At the rev-vdW-DF2 level, Cl1 I1 Sc1 [P1] ((001) in-plane biaxial strain of -1.5%) shows an elastic strain energy of 3.198 meV atom⁻¹ and a mean in-plane stress (negative in compression) of -1.100 GPa. According to OFR2, Au2 Co2 O6 Te1 [C2/m] ((010) in-plane biaxial strain of +3%) has an electronic density of states near the Fermi level (within about 0.4 eV) of 0.137 states/eV per atom, a spin polarization near the Fermi level of -39.51 % and a maximum local spin moment of 2.595 Bohr magnetons. According to DFT-r2SCAN, SrNiPt3S5O3 [Cm] has a volumetric mass density of 5.994 g/cm^3, a ⟨dNN⟩ of 2.197 Å, a unit-cell edge length a of 11.45 Å, a b-axis length of 6.708 Å, a unit-cell parameter c of 8.297 Å and a cell angle beta (conventional cell) of 125.2 °. At the Stillinger-Weber (force field) level, Cd3 S6 Te2 Zn5 [P3m1] ((0001) in-plane biaxial strain of -0.8%) shows a mean atomic volume of 23.6 Å3/atom. According to PBEsol+SOC, Fe1 Ge1 Ni2 [Fm3̄m] has an electronic density of states near the Fermi level (within about 0.2 eV) of 0.865 states/eV per atom, a maximum local spin moment of 2.721 Bohr magnetons and a highest atom-resolved orbital moment mL in absolute value of 0.055 Bohr magnetons. According to DFT (LDA), C2H3N5O2 [P212121] has a computed smallest direct gap of 3.603 eV. At the DFT-PBEsol level, C8 Si7 Sn1 [R3m] shows a conduction-band effective mass of 0.53 mₑ. At the HSE12s level, Co4NiPt4Cu [Cm] shows an electronic density of states near the Fermi level (within about 0.2 eV) of 0.319 states/eV per atom, a spin polarization near the Fermi level of -20.81 % and a maximum local spin moment of 2.509 Bohr magnetons. At the r2SCAN+rVV10 level, Nb1 Se5 Te3 W3 [P3m1] (uniaxial strain ∥ [0001]: -3%) shows an electronic density of states near the Fermi level (within about 0.4 eV) of 0.232 states/eV per atom, an elastic strain energy of 3.733 meV atom⁻¹ and a uniaxial stress (tension positive) of -1.911 GPa. According to TASK, Cr3AgS8 [C2/m] has a net magnetization of 0.27 μ_B/atom. According to DFT-HSE06, Mg₂FeH₆ (dimagnesium iron hexahydride) [Fm3̄m] has a reflectivity R(λ = 589 nm) of 13.24 %, a refractive index at 589 nm of 2.144, an extinction coefficient κ (λ = 589 nm) of 0.000, a refractive index at 193 nm of 3.020 and an extinction coefficient κ (λ = 193 nm) of 0.968. According to DFT-HSE06, As1 Mg1 P1 [Pna2₁] has a unit-cell edge length a of 10.10 Å, a b-axis length of 5.489 Å, a unit-cell parameter c of 5.410 Å, a volumetric mass density of 2.883 g/cm^3 and a ⟨dNN⟩ of 2.373 Å. According to DFT-r2SCAN, Ga1 K1 Pb1 S4 [I4̄] (at the lattice parameters of KGaSnS₄) has a Debye temperature ΘD from the average sound velocity of 172.8 K. At the r2SCAN+rVV10 level, Hf3 S1 Se2 Te3 [P3m1] ((0001) in-plane biaxial strain of +0.8%) shows a unit-cell edge length a of 3.861 Å, a unit-cell parameter c of 19.32 Å, a volumetric mass density of 7.378 g/cm^3, a ⟨dNN⟩ of 2.740 Å, a smallest first-neighbour distance of hafnium of 2.555 Å and a longest Hf bond length in the first coordination shell of 2.861 Å. According to DFT-r2SCAN, B4 magnesium selenide (uniaxial strain ∥ [112̄0]: -0.75%) has a mean atomic volume of 26.1 Å3/atom. At the MS1 level, Cd5Hg3S8 [P3m1] shows a conduction-band effective mass of 0.09 mₑ. At the DFT-r2SCAN level, Ni1 Sn2 Zr6 [P6̄2m] shows a mean atomic volume of 21.5 Å3/atom. At the DFT-PBEsol level, Pt2 Sm1 Zn2 [P4/mmm] shows a unit-cell edge length a of 4.076 Å, a unit-cell parameter c of 5.620 Å, a volumetric mass density of 11.94 g/cm^3, a ⟨dNN⟩ of 2.661 Å, a smallest first-neighbour distance of platinum of 2.535 Å and a longest Pt bond length in the first coordination shell of 2.604 Å. At the DFT-PBEsol level, As2 Cu1 La1 Na1 Ni1 [P6̄m2] ((0001) in-plane biaxial strain of -1.6%) shows a mean atomic volume of 19.5 Å3/atom. According to DFT-r2SCAN, Hf2 O8 Pb2 Zr1 [C2/m] (pressurized to 5 GPa) has a strong-absorption onset (α = 10 μm⁻¹) of 4.276 eV, a reflectivity R(λ = 589 nm) of 14.64 %, a refractive index at 589 nm of 2.239, an extinction coefficient κ (λ = 589 nm) of 0.000, a refractive index at 193 nm of 2.606 and an extinction coefficient κ (λ = 193 nm) of 1.329. According to DFT-r2SCAN, N1 V8 [P4₂/mnm] has an incompressibility of 215 GPa. According to DFT-PBEsol, In2 Pd1 [Fm3̄m] has a C44 of 28.84 GPa, a Poisson's ratio from the Hill-averaged bulk and shear moduli of 0.363, a polycrystalline longitudinal sound velocity of 3.833 km/s, a transverse acoustic velocity vT in polycrystalline form of 1.776 km/s and a Debye temperature ΘD from the average sound velocity of 214.5 K. At the DFT-r2SCAN level, Cd2 Ni3 Pt3 [Pmmm] shows a volumetric mass density of 14.10 g/cm^3, a ⟨dNN⟩ of 2.698 Å, a unit-cell edge length a of 3.845 Å, a b-axis length of 3.941 Å, a unit-cell parameter c of 7.662 Å and an avg. NN distance at the Cd site (12 neighbors) of 2.739 Å. According to DD-RSH-CAM, C2 F2 O4 Xe1 [C2/m] (pressurized to 1.5 GPa) has a computed bandgap energy of 7.71 eV.